First-principles data

| Formula | Symmetry | Case | Functional | Remark | Result |
|---|---|---|---|---|---|
| Co monomer at a close-packed step on Ag(100) | - | - | transition-state theory on PBEsol with r²SCAN+rVV10's prefactor | the same calculation in r2SCAN+rVV10 missed its lab check on barriers | rate per path of hopping on the terrace (25 °C) 0.20 s⁻¹; rate per path of hopping on the terrace (100 °C) 91 s⁻¹; rate per path of hopping on the terrace (250 °C) 99000 s⁻¹; rate per path of hopping on the terrace (400 °C) 4.8e+06 s⁻¹ |
| LiF(100) | - | reaction Li* + F* + DME(g) → Li vacancy + LiF(DME)(g) (DME = 1,2-dimethoxyethane) at a top Li atom (originally bonded to 5 F), 1.18 nm² cell | HSE06-D3(BJ)//r²SCAN+rVV10 | not checked against measurements | overall reaction energy per atom removed 3.04 eV |
| 2H-MoS2 | P63/mmc | C on S's site next to Re on Mo's site, 2H polytype, at the measured lattice, charge -1, atom: C with 1 Re at 1.97 Å and 2 Mo at 2.05 Å, part of the defect | PBEsol ΔSCF on r²SCAN geometries | such values missed their lab check | core-level C 1s binding-energy shift (relative to C on S's site at charge -2) 0.65 eV |
| shorted metal-ferroelectric-metal structure of Pca2_1 Hf<sub>0.5</sub>Zr<sub>0.5</sub>O<sub>2</sub>(001) with Ti-terminated TiN(111) as top and bottom electrodes | - | t = 8 cation layers, ordered alloy, B1 TiN strain-matched to the film, abrupt monodomain model, P = 0 for cubic fluorite, 1/2 excess F per outermost cation at the top interface, P pointing from bottom to top | TASK on r²SCAN+rVV10 geometries | not checked against measurements; sensitive to spin | out-of-plane electric field in the film (negative if it opposes the polarization) -0.9 MV/cm |